{"compound": "RuBr2F", "space_group": "Immm", "method": "r2SCAN+rVV10", "Ru local moment [Bohr magnetons]": 0.60, "F local moment [Bohr magnetons]": 0.09}
{"compound": "TiNiBe4", "space_group": "F-43m", "method": "r²SCAN", "Ti local moment [Bohr magnetons]": 0.84, "Ni local moment [Bohr magnetons]": 0.53, "Be local moment [Bohr magnetons]": 0.06}
{"compound": "EuTc2O8", "space_group": "P-3m1, trigonal", "method": "r2SCAN+rVV10", "Eu local moment [Bohr magnetons]": 6.43, "Tc local moment [Bohr magnetons]": 0.09}
{"compound": "MnTi2Se6", "space_group": "C2/m, monoclinic", "method": "r2SCAN+rVV10", "Mn local moment [Bohr magnetons]": 3.21, "Ti local moment [Bohr magnetons]": 0.06}
{"compound": "MnCo2", "space_group": "Cmcm", "method": "r²SCAN", "Mn local moment [Bohr magnetons]": 3.36}
{"compound": "ordered MnSe1.5S0.5", "space_group": "Pm, monoclinic", "method": "r2SCAN+rVV10", "S local moment [Bohr magnetons]": -0.10}
{"compound": "NiFe5O8", "space_group": "R-3m", "method": "r²SCAN", "Ni local moment [Bohr magnetons]": 1.57}
{"compound": "LaCo4Zn", "space_group": "P-6m2, hexagonal", "method": "r²SCAN", "La local moment [Bohr magnetons]": -0.26, "Zn local moment [Bohr magnetons]": -0.06}